Simulation summary

At the r2SCAN + a Boltzmann size-effect model level, LiIrAl2 (Fm-3m, No. 225) (J ∥ [110] on (001), single crystal, Fuchs-Sondheimer-type diffuse surfaces with p = 0) (remark: not checked against measurements; its bulk resistivity comes from a calculation that missed its lab check) shows a ρ_film (5 nm, 295 K) of 18.9 μΩ·cm, a ρ_film (10 nm, 295 K) of 14.6 μΩ·cm and a ρ_film (20 nm, 295 K) of 12.2 μΩ·cm.
According to r2SCAN + a Boltzmann size-effect model, NiSi (Pmmn, No. 59) (top-surface normal (101), J in the surface plane, J ⊥ [010], single crystal, p = 0, b > a setting) (remark: not checked against measurements; its bulk resistivity comes from a calculation that missed its lab check) has a ρ_film (5 nm, 295 K) of 22.0 μΩ·cm, a ρ_film (10 nm, 295 K) of 15.4 μΩ·cm and a ρ_film (20 nm, 295 K) of 11.8 μΩ·cm.
According to r2SCAN + a Boltzmann size-effect model, delta-Ni2Si ((111) single crystal, in-plane transport perpendicular to [1-10], fully diffuse surface scattering (p = 0)) (remark: not checked against measurements; its bulk resistivity comes from a calculation that missed its lab check) has a ρ_film (5 nm, 295 K) of 32.6 μΩ·cm, a ρ_film (10 nm, 295 K) of 26.2 μΩ·cm and a ρ_film (20 nm, 295 K) of 22.9 μΩ·cm.
At the PBEsol + a Boltzmann size-effect model level, Ca2MgPt2 (Immm, No. 71) (single-crystalline, specularity parameter p = 0, average over crystal orientations) (remark: not checked against measurements; its bulk resistivity comes from a calculation that missed its lab check) shows a ρ_film (5 nm, 295 K) of 23.9 μΩ·cm, a ρ_film (10 nm, 295 K) of 17.0 μΩ·cm, a ρ_film (20 nm, 295 K) of 13.1 μΩ·cm and a ρ_film (50 nm, 295 K) of 10.7 μΩ·cm.
According to r2SCAN + a Boltzmann size-effect model, YCu2Si2 (I4/mmm, No. 139) ((100) single crystal, in-plane transport perpendicular to [010], fully diffuse surface scattering (p = 0)) (remark: not checked against measurements; its bulk resistivity comes from a calculation that missed its lab check) has a ρ_film (5 nm, 295 K) of 22.3 μΩ·cm, a ρ_film (10 nm, 295 K) of 16.3 μΩ·cm and a ρ_film (20 nm, 295 K) of 13.0 μΩ·cm.
At the r2SCAN + a Boltzmann size-effect model level, L12 NbZn3 (J ∥ [001] on (110), single crystal, Fuchs-Sondheimer-type diffuse surfaces with p = 0) (remark: not checked against measurements; its bulk resistivity comes from a calculation that missed its lab check) shows a ρ_film (5 nm, 295 K) of 29.2 μΩ·cm, a ρ_film (10 nm, 295 K) of 20.4 μΩ·cm and a ρ_film (20 nm, 295 K) of 15.8 μΩ·cm.
According to RPBE + a Boltzmann size-effect model, YAu2 (I4/mmm, No. 139) (single-crystalline, specularity parameter p = 0, average over crystal orientations) (remark: not checked against measurements; its bulk resistivity comes from a calculation that missed its lab check) has a ρ_film (5 nm, 295 K) of 27.3 μΩ·cm, a ρ_film (10 nm, 295 K) of 19.9 μΩ·cm, a ρ_film (20 nm, 295 K) of 15.8 μΩ·cm and a ρ_film (50 nm, 295 K) of 13.4 μΩ·cm.
At the RPBE + a Boltzmann size-effect model level, YRu2Si2 (I4/mmm) (averaged over orientations, single crystal with fully diffuse surfaces) (remark: not checked against measurements; its bulk resistivity comes from a calculation that missed its lab check) shows a ρ_film (5 nm, 295 K) of 31.0 μΩ·cm, a ρ_film (10 nm, 295 K) of 24.1 μΩ·cm, a ρ_film (20 nm, 295 K) of 20.5 μΩ·cm and a ρ_film (50 nm, 295 K) of 18.4 μΩ·cm.
At the r2SCAN + a Boltzmann size-effect model level, ScPd (Pm-3m) ((001) top surface, current in that plane and perpendicular to [100], single crystal with fully diffuse surfaces) (remark: not checked against measurements; its bulk resistivity comes from a calculation that missed its lab check) shows a ρ_film (5 nm, 295 K) of 14.6 μΩ·cm, a ρ_film (10 nm, 295 K) of 12.6 μΩ·cm and a ρ_film (20 nm, 295 K) of 11.4 μΩ·cm.
At the r2SCAN + a Boltzmann size-effect model level, CuS2 (Pnnm) ((111) top surface, current along [10-1], single crystal with fully diffuse surfaces) (remark: not checked against measurements; its bulk resistivity comes from a calculation that missed its lab check) shows a ρ_film (5 nm, 295 K) of 29.6 μΩ·cm, a ρ_film (10 nm, 295 K) of 24.5 μΩ·cm and a ρ_film (20 nm, 295 K) of 21.9 μΩ·cm.
At the r2SCAN + a Boltzmann size-effect model level, C14 Laves phase LuOs2 (J ∥ [0001] on (11-20), single crystal, Fuchs-Sondheimer-type diffuse surfaces with p = 0) (remark: not checked against measurements; its bulk resistivity comes from a calculation that missed its lab check; the mean free path is too short for Boltzmann transport to be reliable) shows a ρ_film (5 nm, 295 K) of 51.5 μΩ·cm, a ρ_film (10 nm, 295 K) of 49.7 μΩ·cm and a ρ_film (20 nm, 295 K) of 48.8 μΩ·cm.
At the PBEsol + a Boltzmann size-effect model level, NbAu2 (P6/mmm, No. 191) ((10-10) single crystal, in-plane transport perpendicular to [0001], fully diffuse surface scattering (p = 0)) (remark: not checked against measurements; its bulk resistivity comes from a calculation that missed its lab check; the phonons aren't converged; the lattice has imaginary phonons at 295 K in one or more functionals) shows a ρ_film (5 nm, 295 K) of 46.9 μΩ·cm, a ρ_film (10 nm, 295 K) of 36.5 μΩ·cm and a ρ_film (20 nm, 295 K) of 30.5 μΩ·cm.
At the r2SCAN + a Boltzmann size-effect model level, cubic Laves phase Al2La (Fd-3m) ((110) top surface, current along [1-10], single crystal with fully diffuse surfaces) (remark: not checked against measurements; its bulk resistivity comes from a calculation that missed its lab check) shows a ρ_film (5 nm, 295 K) of 65.0 μΩ·cm, a ρ_film (10 nm, 295 K) of 57.9 μΩ·cm and a ρ_film (20 nm, 295 K) of 54.5 μΩ·cm.
According to r2SCAN + a Boltzmann size-effect model, TiAl3-type HfGa3 (J ∥ [010] on (100), single crystal, Fuchs-Sondheimer-type diffuse surfaces with p = 0) (remark: not checked against measurements; its bulk resistivity comes from a calculation that missed its lab check) has a ρ_film (5 nm, 295 K) of 31.2 μΩ·cm, a ρ_film (10 nm, 295 K) of 21.6 μΩ·cm and a ρ_film (20 nm, 295 K) of 16.2 μΩ·cm.
According to r2SCAN + a Boltzmann size-effect model, FeB-type HfSi (J ∥ [010] on (101), single crystal, Fuchs-Sondheimer-type diffuse surfaces with p = 0) (remark: not checked against measurements; its bulk resistivity comes from a calculation that missed its lab check) has a ρ_film (5 nm, 295 K) of 42.5 μΩ·cm, a ρ_film (10 nm, 295 K) of 30.5 μΩ·cm and a ρ_film (20 nm, 295 K) of 23.8 μΩ·cm.
According to r2SCAN + a Boltzmann size-effect model, beta-ZrSi ((100) single crystal, in-plane transport perpendicular to [001], fully diffuse surface scattering (p = 0)) (remark: not checked against measurements; its bulk resistivity comes from a calculation that missed its lab check) has a ρ_film (5 nm, 295 K) of 31.4 μΩ·cm, a ρ_film (10 nm, 295 K) of 23.2 μΩ·cm and a ρ_film (20 nm, 295 K) of 18.6 μΩ·cm.